Computed values

Task: estimate the HSE06 result for a neutral missing Se atom (V_{Se}) (site 2 of 6) in Ga2RaSiSe6 (space group P1, #1) (30 atoms per supercell).
Answer: calculated largest eigenvalue gap in the neighborhood of the Fermi level 2.942 eV and calculated energy of the lowest unoccupied state relative to the highest occupied state 2.942 eV

Q: What does r²SCAN give for ordered Ir2Si0.75Ge0.25 (space group Pm, #6)?
A: The cell volume per atom is 13.7 A^3/atom.

Q: What does WC give for a neutral In vacancy (site 2 of 2) in KYIn2I6 (space group R3) (30-atom cell)?
A: The net spin magnetisation per cell is 0.998 Bohr magnetons and the largest on-site spin moment is 0.306 Bohr magnetons.

Q: What does HSE06 give for In2Zn2PNO2 (space group Pm, #6) (remark: doubtful: it includes the strain energy of another functional's geometry)?
A: The E_form is -0.67 eV per atom.

Q: What does r²SCAN+SOC give for a (110) slab of In4CuAg2 (space group C2/m, #12) (d_slab = 4.1 Å) (remark: doubtful)?
A: The D(E) averaged from about 0.2 eV below to about 0.2 eV above EF is 0.433 states/eV per atom.

Q: What does r²SCAN give for Zr substituting for In in Bi2Te3-type In2Te3 (space group R-3m) (1 in 14) (remark: doubtful: it includes the strain energy of another functional's geometry)?
A: The energy of substitution is -1.99 eV.

Task: estimate the vdW-DF3-opt1 result for GaPdRu2Sc4 (space group R-3m, #166) (remark: doubtful: it includes the strain energy of another functional's geometry).
Answer: E_form -0.71 eV per atom

Q: What does HSE06 give for Ag replacing Cu (Ag_{Cu}) in CuPt2S4 (space group P2/m, #10) (16.7% Ag-doped)?
A: The calculated largest eigenvalue gap in the neighborhood of the Fermi level is 0.953 eV and the calculated energy of the lowest unoccupied state relative to the highest occupied state is 0.953 eV.

Q: What does r²SCAN give for a (010) slab of GaZnAgSe3 (space group Cm, #8) (d_slab = 4.0 Å)?
A: The CBM depth below vacuum is 3.47 eV.

Task: estimate the r²SCAN+SOC result for a (001) slab of AlMo (space group Fd-3m, #227) (d_slab = 4.6 Å).
Answer: calculated band-gap energy 0.00 eV

When undoped CuYO2 (phase not stated) is measured, the optical gap is 3.5 eV.
Q: What does r²SCAN give for Ba replacing Y (Ba_{Y}) in delafossite CuYO2 (space group R-3m, #166) (1-in-7 replacement)?
A: The calculated largest eigenvalue gap in the neighborhood of the Fermi level is 2.926 eV and the calculated energy of the lowest unoccupied state relative to the highest occupied state is 0.000 eV.

Task: estimate the HSE06 result for a (010) film of Al5P3As2 (about 8 Å thick ({110} on the underlying cubic axes), with Sb for the outermost As).
Answer: valence band maximum below the vacuum level 5.87 eV

Q: What does PBEsol give for a neutral Co-on-Nb antisite in NbW2Mo3Co7 (space group R3m) (52-atom cell, from the pure elements)?
A: The formation enthalpy is 0.81 eV.

Task: estimate the r²SCAN result for Nb replacing Sb (Nb_{Sb}) (6-fold site) in Sb4Te3 (space group R-3m, #166) (1-in-28 replacement).
Answer: unit-cell parameter a 4.294 Å, length of lattice vector c 43.73 Å, avg. dopant–NN distance (6 neighbors) 2.894 Å and change in average atomic volume -0.313 %

Q: What does LDA give for a neutral S-on-Te antisite (next to 2 Mo and 1 W) in a sheet of WMoS2Te2 (36-atom cell, from the pure elements) (remark: doubtful: it includes the strain energy of another functional's geometry)?
A: The formation enthalpy is -1.89 eV.

Task: estimate the r²SCAN result for a (001) slab of Ga2Ru (space group Fddd, #70) (d_slab = 8.7 Å).
Answer: workfunction 4.40 eV

Q: What does PBEsol give for Sn2PbInTi8 (space group Imm2, #44)?
A: The E_form is -0.28 eV per atom.

Q: What does PET-OMat-S (machine-learned potential) give for Y3Pd3Si2Ge (space group P-62m)?
A: The G_VRH is 47.55 GPa, the VRH Young's modulus is 123.6 GPa, the C11 is 152.2 GPa, the C12 is 69.92 GPa, the C13 is 80.45 GPa and the C33 is 160.8 GPa.

Task: estimate the SevenNet-0 (machine-learned potential) result for RhSb3Se3S5 (space group Cm, #8) (remark: doubtful: it includes the strain energy of another functional's geometry).
Answer: formation energy referenced to the R-3m phases of RhSb3S8 and RhSb3Se8 0.105 meV per atom

Q: What does WC give for Lu2SbPO8 (space group P-42m, #111)?
A: The calculated band-gap energy is 2.42 eV.

Task: estimate the HISS result for a (110) slab of HgRbF2Br (space group P21/m, #11) (d_slab = 11.7 Å).
Answer: calculated band-gap energy 4.54 eV

Task: estimate the r²SCAN result for As replacing Te (As_{Te}) (site 1 of 7) in Zn6HgTe7 (space group P1, #1) (1-in-14 replacement).
Answer: calculated largest eigenvalue gap in the neighborhood of the Fermi level 1.252 eV and calculated energy of the lowest unoccupied state relative to the highest occupied state 0.000 eV

Task: estimate the r²SCAN result for a (100) slab of MgCaSb2 (space group Pmmn, #59) (d_slab = 8.7 Å).
Answer: valence band maximum below the vacuum level 3.86 eV

Q: What does PBEsol+D3 give for a (100) slab of Ga2InAs2Sb (space group Imm2, #44) (d_slab = 8.4 Å) (remark: doubtful: it includes the strain energy of another functional's geometry)?
A: The E_surf is 0.71 J/m².